Computed values

compound; space group; case; method; computed bandgap energy [eV]
Ti2ZrMoTe8; P2/m; -; HSEsol; 0.00
Ti2ZrMoSe8; C2/m, no. 12; +1.5% (100) biaxial strain; HISS; 0.00
LaCuGe; P6_3/mmc, no. 194; -; PBEsol+SOC; 0.00
CsMg3ZnSbAs2; Pmm2, no. 25; -; HSE06; 1.35